DFT results

r2SCAN on r2SCAN+rVV10 geometries predicts that the reaction Si-O + H2O → Si-OH + H-O of one molecule with one Si-O bond in a-SiO_x with x = 1.75 (simulation cell: Si40O70) (for one 1.63 Å Si–O bond chosen for its low-energy transition state, attacked Si coordinated by 4 O, leaving O by 2 Si, Si–O–Si angle 137°) (remark: the same calculation in r2SCAN+rVV10 missed its lab check on reaction energies; the glass is a bond-switching model) has an E(product) − E(empty glass) − E(free molecule) of -0.22 eV.

rev-vdW-DF2//r2SCAN+rVV10 gives the reaction [C4H10O3P]* + Ru(PhEt)(Et-chd) → [C4H10O3P]Ru(PhEt)* + Et-chd (Ru(PhEt)(Et-chd) = (1-ethyl-1,4-cyclohexadiene)(ethylbenzene)ruthenium) at a full inhibitor layer of butylphosphonic acid (bound by BuPO3H2 + OH* → PC4H10O3* + H2O; 0.7 per nm²) on SiOCH model surface of methylated a-SiO2 (2.8 Si-CH3/nm², 1.4 OH/nm²) (simulation cell cross-section 1.45 nm²) (remark: not checked against measurements; one patch of a glass that a learned potential made; the slab may have a lower form) a reaction energy including product desorption, relative to the separated reactants of 2.67 eV.

rev-vdW-DF2//r2SCAN+rVV10 predicts that the etch step *WF3 + *F → WF4(g) (the W is an adatom, and takes F from the terrace) on W(110) with a terrace F coverage of 3.5 nm⁻² (1.13 nm^2 surface supercell) (remark: not checked against measurements; a structure isn't fully relaxed) has a reaction energy to the separated products of 4.67 eV and an energy change on desorption of the gaseous product of 4.45 eV.

r2SCAN+rVV10//rev-vdW-DF2 predicts that the loss of one H atom from adsorbed NH2 to the Hf/N-terminated HfN(100) surface, leaving NH* and H* (remark: not checked against measurements; the program warned about an electronic state) has a reaction energy with each species adsorbed separately of 0.42 eV.

optB88-vdW//rev-vdW-DF2 predicts that the reaction SiBr2I* → SiBrI* + Br* on Si-terminated Mo5Si3(110) (remark: not checked against measurements) has a reaction energy with each species adsorbed separately of -0.94 eV.

r2SCAN+rVV10//rev-vdW-DF2 predicts that the reaction CH3NC(CH3)NCH2* → CH3NC(CH3)NCH* + H* on Ru(10-11) (remark: not checked against measurements) has a reaction energy with each species adsorbed separately of -0.62 eV.

optB88-vdW//rev-vdW-DF2 gives the reaction MoOCl2* → MoCl2* + O* on Mo(321) (remark: this method puts whole depositions too far uphill) a reaction energy with each species adsorbed separately of -0.49 eV.

rev-vdW-DF2 on r2SCAN+rVV10 geometries gives the reaction Ta-O + NH3 → Ta-NH2 + H-O of one molecule with one Ta-O bond in Ta2O5 glass (one typical bond, r = 2.13 Å, θ(Ta–O–Ta) = 98°/147° to it, nearest neighbors of attacked Ta: 6 O, of leaving O: 3 Ta) (remark: the same calculation in r2SCAN+rVV10 missed its lab check on reaction energies; a learned potential made the glass; other bonds change too; the search is unsure in glasses with a metal; the attacked bond doesn't fully break) an E(product) − E(empty glass) − E(free molecule) of 1.26 eV.

r2SCAN+rVV10 predicts that the reaction Cl* + H* → HCl(g) (recombinative desorption) at the two atoms of one dimer (Ge-Cl and Ge-H) on otherwise clean Si(001)-2×1, with its top two layers of Ge (periodic surface cell, 2.36 nm²) (remark: not checked against measurements) has a reaction energy to the separated products of 1.92 eV, a reaction energy with products still adsorbed of 1.59 eV and a ΔE_des of the gaseous product of 0.32 eV.

optB88-vdW//rev-vdW-DF2 predicts that NH2* → NH* + H* on the Si-terminated C54-TiSi2(111) surface (remark: not checked against measurements) has a reaction energy with each species adsorbed separately of -0.01 eV.

RPBE//rev-vdW-DF2 gives COH(a) → OH(a) + C(a) on the cobalt (0001) surface (remark: not checked against measurements) a reaction energy with each species adsorbed separately of 0.30 eV.

r2SCAN+rVV10//rev-vdW-DF2 predicts that the reaction Al(CH3CH(CH2)CH3)(Me-amd)* → Al(Me-amd)* + CH3CH(CH2)CH3* on Al-terminated θ-CuAl2(001) (Me-amd: N,N'-dimethylacetamidinate) (remark: this method puts whole depositions too far uphill) has a reaction energy with each species adsorbed separately of 0.61 eV.

r2SCAN+rVV10 predicts that the reaction SiH2(g) → SiH2* (addition to dangling bonds; the Si atom bridges the two sites) at two bonded surface atoms (bare Si and bare C) on otherwise H-covered (11-20) surface of 4H-SiC (periodic surface cell, 1.07 nm²) (remark: not checked against measurements; a structure isn't fully relaxed) has an energy of reaction, from isolated reactants to product of -3.51 eV.

rev-vdW-DF2 predicts that the reaction HCl* → Cl* + H* on Rh(111) precovered with 7.9 CO per nm² (1.01 nm² cell) (remark: not checked against measurements) has a reaction energy with each species adsorbed separately of -0.74 eV.

HSE06-D3(BJ)//r2SCAN+rVV10 predicts that the reaction [C2F3O2]* + Ru(tmm)(CO)3 → [C2F3O2]Ru(tmm)(CO)2* + CO (Ru(tmm)(CO)3 = tricarbonyl(trimethylenemethane)ruthenium) at a full inhibitor layer of CF3COOH (bound by CF3COOH + NH2* → C2O2F3* + NH3; 3.4 per nm²), less one molecule per cell, on a-Si3N4 with 4.3 NH2/nm² and 4.3 NH/nm² (simulation cell cross-section 1.16 nm²) (remark: not checked against measurements; its edge-sharing tetrahedra may be unusually reactive; one patch of a glass that a learned potential made; the slab has a lower form) has a ΔE_rxn (separated reactants → adsorbed products) of 1.02 eV.

rev-vdW-DF2//r2SCAN+rVV10 predicts that the reaction RuO4 → RuO3* + O* at a full inhibitor layer of butylphosphonic acid (bound by BuPO3H2 → PC4H10O3* + ½ H2; 5.4 per nm²) on clean copper (111) surface (simulation cell cross-section 1.48 nm²) (remark: not checked against measurements; the inhibitors move aside, over an unknown barrier) has a ΔE_rxn (separated reactants → adsorbed products) of 1.61 eV.

HSE06-D3(BJ)//r2SCAN+rVV10 predicts that the reaction O-H* + Hf(NMe2)4 → O-Hf(NMe2)3* + HNMe2 (Hf(NMe2)4 = tetrakis(dimethylamido)hafnium) at a full inhibitor layer of methanesulfonic acid (bound by MeSO3H + OH* → CH3SO3* + H2O; 4.2 per nm²) on amorphous HfO2 with 6.7 OH per nm² (1.19 nm² cell) (remark: not checked against measurements; a surface atom is drawn up, over an unknown barrier; one patch of a glass that a learned potential made; other bonds change too) has a ΔE_rxn (separated reactants → adsorbed products) of -1.35 eV and a reaction energy including product desorption, relative to the separated reactants of -0.64 eV.

rev-vdW-DF2 on r2SCAN+rVV10 geometries predicts that the reaction Si-CH3 + H2O → Si-OH + CH4 of one molecule with one Si-CH3 bond in organosilicate glass (SiCOH) with one methyl group to three Si (modelled as Si30C10O55H30) (at one 1.83 Å bond picked as typical, with the attacked Si bonded to O at 1.61, O at 1.62, O at 1.64 and C at 1.83 Å, and the leaving C to 3 H and 1 Si at angles of 110°, 111° and 112° to the bond) (remark: the same calculation in r2SCAN+rVV10 missed its lab check on reaction energies; the glass is a bond-switching model) has a ΔE_rxn (vs. free molecule + empty glass, by-product removed to the gas phase, negative = favourable) of -1.04 eV.

RPBE//rev-vdW-DF2 predicts that the reaction Al(C2H5)Cl2* → Al(C2H5)Cl* + Cl* on Al/Ni-terminated NiAl(110) (remark: this method puts whole depositions too far uphill) has a reaction energy with each species adsorbed separately of 0.38 eV.

r2SCAN+rVV10 predicts that the reaction N-H* + Ru(EtCp)(dmpd) → N-Ru(EtCp)* + Hdmpd (Ru(EtCp)(dmpd) = (2,4-dimethylpentadienyl)(ethylcyclopentadienyl)ruthenium) on AlN(0001) with a mixed 3:1 NH2:NH3 termination, one group on every top Al atom (simulation cell cross-section 1.00 nm²) (remark: not checked against measurements; the gaseous product is hardly bound there; the polar slab has an unscreened field) has a ΔE_rxn (separated reactants → adsorbed products) of 1.56 eV.

HSE06-D3(BJ)//r2SCAN+rVV10 gives the reaction O-H* + O-SiH2I* → (O)2SiH2* + HI (later ligand exchange; following O-H* + SiH2I2 → O-SiH2I* + HI; the grafted Si is bonded to one O of the surface) on hydroxylated α-Al2O3(0001), with 15.3 bridging OH per nm² (1.37 nm² cell) (remark: not checked against measurements; other bonds change too) a reaction energy to the separated products of 1.04 eV.

r2SCAN+rVV10//rev-vdW-DF2 predicts that the reaction HI* → H* + I* on Ni/Si-terminated NiSi(010) (axes b < a < c) (remark: not checked against measurements) has a reaction energy with each species adsorbed separately of -1.86 eV.

r2SCAN+rVV10//rev-vdW-DF2 predicts that the reaction RuF2* + H* → RuF* + HF* on Al-terminated RuAl(100) (remark: this method puts whole depositions too far uphill) has a reaction energy with each species adsorbed separately of 1.77 eV.

RPBE//rev-vdW-DF2 predicts that SiHI3(ads) → SiI3(ads) + H(ads) on Si-terminated tetragonal MoSi2(112) (remark: not checked against measurements; a pose with a barely broken bond is lower) has a reaction energy with each species adsorbed separately of -1.38 eV.

RPBE//rev-vdW-DF2 gives the reaction ZrCp2* → Zr(Cp)* + (Cp)* on Si-terminated ZrSi2(021) (axes c < a < b) (remark: this method puts whole depositions too far uphill) a reaction energy with each species adsorbed separately of -0.17 eV.

r2SCAN+rVV10//rev-vdW-DF2 gives the reaction Zn(C2H5)(hfac)* → Zn(hfac)* + C2H5* on Ir(111) (hfac: hexafluoroacetylacetonate) (remark: this method puts whole depositions too far uphill) a reaction energy with each species adsorbed separately of -0.21 eV.

rev-vdW-DF2 predicts that I2* dissociation into 2 I* on the Si-terminated IrSi(011) surface (lattice parameters b < a < c) (remark: not checked against measurements) has a reaction energy with each species adsorbed separately of -1.74 eV.

rev-vdW-DF2 gives the Pt(CH2CHCH2)2* → Pt(CH2CHCH2)(CH2CHCH)* + H* step on the Si-terminated PtSi(011) slab (axes b < a < c) (remark: this method puts whole depositions too far uphill) a reaction energy with each species adsorbed separately of -0.28 eV.

optB88-vdW//rev-vdW-DF2 predicts that CH2_ads → CH_ads + H_ads on silicon-terminated Mo3Si(110) (remark: not checked against measurements) has a reaction energy with each species adsorbed separately of 0.41 eV.

HSE06-D3(BJ)//r2SCAN+rVV10 predicts that the reaction [C2H3O2]* + Hf(NMe2)4 → NMe2* + [C2H3O2]Hf(NMe2)3* (Hf(NMe2)4 = tetrakis(dimethylamido)hafnium) at a full inhibitor layer of acetic acid (bound by AcOH + OH* → C2H3O2* + H2O; 4.1 per nm²), less one molecule per cell, on amorphous TiO2 film surface with an areal OH density of 4.1/nm² (simulation cell cross-section 1.46 nm²) (remark: not checked against measurements; one patch of a glass that a learned potential made; other bonds change too) has a ΔE_rxn (separated reactants → adsorbed products) of -1.36 eV.

rev-vdW-DF2//r2SCAN+rVV10 gives the reaction OH* + EtOH → OEt* + H2O (EtOH = ethanol) on hydroxylated ZrO2(-111) in the monoclinic phase, with 4.5 bridging OH/nm² (simulation cell cross-section 1.33 nm²) (remark: not checked against measurements) a ΔE_rxn (separated reactants → adsorbed products) of -1.28 eV, a reaction energy including product desorption, relative to the separated reactants of -0.11 eV and a gaseous product desorption energy of 1.18 eV.

r2SCAN+rVV10//rev-vdW-DF2 gives the reaction Ti(CH3CH(CH3)OH)(CH3CH(CH3)O)2N* → Ti(CH3CH(CH3)O)2N* + CH3CH(CH3)OH* on N/Ti-terminated TiN(100) (remark: this method puts whole depositions too far uphill) a reaction energy with each species adsorbed separately of 0.45 eV.